{"compound": "monoclinic Ga4Al4N7P", "space_group": "Cm, monoclinic", "system": "ε_biax = +1.2% in the (010) plane", "method": "PBEsol", "longest Ga bond length in the first coordination shell [Å]": 2.198, "strain along the (010) plane normal [%]": -0.723}
{"compound": "rhombohedral HgZnSTe", "space_group": "R3m, rhombohedral", "system": "external pressure of 2 GPa", "method": "LDA", "remark": "without LO-TO splitting", "highest-frequency Γ mode without LO–TO splitting [cm^-1]": 343}
{"compound": "HfSn2S3Se3", "space_group": "P3m1", "method": "LAK", "remark": "doubtful: it includes the strain energy of another functional's geometry", "enthalpy of formation [eV atom⁻¹]": -0.79}
{"compound": "Pb2SSe", "system": "freestanding sheet", "method": "PBEsol", "remark": "doubtful", "EA [eV]": 3.06}
{"compound": "NaBa2Fe3O6", "space_group": "Fmmm", "method": "r2SCAN", "maximum spin magnetic moment on a single atom [Bohr magnetons]": 3.540}
{"compound": "Sn2Si4CGe5", "space_group": "Cm", "system": "at 6 GPa", "method": "GFN1-xTB (tight binding)", "remark": "doubtful: the cells may differ in a second way, such as a distortion that only some of them made, so their differences needn't come from the stated change", "atomic volume [Å³/atom]": 20.1}
{"compound": "α-germanium nitride", "method": "PET-MAD-S 1.6 (machine-learned potential)", "atomic volume [Å³/atom]": 12.4}
{"compound": "trigonal TiMoN2", "space_group": "P-3m1, trigonal", "system": "ε_biax = +1% in the (0001) plane", "method": "LDA", "mean magnitude of the group velocity on the Fermi surface [10⁵ m/s]": 3.418, "energy difference ΔE with respect to the unstrained lattice [meV per atom]": 4.077, "avg. in-plane stress (+ = tension) [GPa]": 6.791}